Calculated properties

formula & case & theory & remark & recoil energy at the ejection threshold [eV] & E$_{th}$(recoil)/E$_{removal}$(frozen atoms) \\
\hline
pristine Si(100) in the p(2×2) buckled-dimer reconstruction after an uptake of 6.8 HF nm⁻² & recoil ejection of F from the surface, 1.18 nm² slab at 0 K, outermost F launched along the outward normal, 1 bond to substrate Si & r2SCAN molecular dynamics & this method missed its lab check on differences between elements' cohesive energies & 8.40 & 1.25 \\